{"formula": "amorphous phase of MgAl2O4", "case": "one Kr atom, energetically preferred site in one glass model, centered 2.56 Å from the nearest atom of the unperturbed network, closest approach Kr–O at 2.85 Å", "xc": "r²SCAN+rVV10", "remark": "not checked against measurements; a learned potential made the glass", "solution energy (relative to the free gas, negative if bound) [eV]": 0.98, "ZPE term in the dissolution energy [eV]": 0.02}
{"formula": "SiH2Cl2 adsorbed on GaN(10-10), with one F on each top Ga and one H on each top N", "case": "coverage 1.01 per nm², intact", "xc": "r²SCAN+rVV10", "remark": "at best metastable, as a reacted form is lower in r2SCAN+rVV10", "Q_Bader(adsorbate), net [e]": 0.04, "vacuum level shift upon adsorption [eV]": -0.64}
{"formula": "cubic Al8SbAs7", "sg": "F-43m, cubic", "case": "point defect C_Al, site 16e of an ordered alloy, neighbours 3×As and 1×Sb, ⟨d⟩ = 2.49 Å, most favourable growth regime, elemental-referenced chemical potentials of 0 eV (C) and -0.54 eV (Al)", "xc": "r²SCAN with HSE06 band edges", "remark": "not checked against measurements", "E_form at the VBM (q = +1) [eV]": 3.44, "E_form at the VBM (q = 0) [eV]": 4.58, "E_form at the VBM (q = -1) [eV]": 6.15, "defect formation energy at mid-gap [eV]": 4.26}
{"formula": "tetragonal MoSi2(110) ∥ 3C-SiC(111) (Si-terminated) coincidence interface with Mn on an Mo site", "case": "solute replacing the most compressed Mo atom, one per 0.71 nm², 4:9 surface-cell coincidence, 0.1° rotation, strain on SiC -2% and -2.3%", "xc": "r2SCAN meta-GGA", "remark": "not checked against measurements; an idealized interface, with no sites tried inside the SiC", "solute binding energy relative to a substitutional site in bulk MoSi2, negative if bound [eV]": -0.42}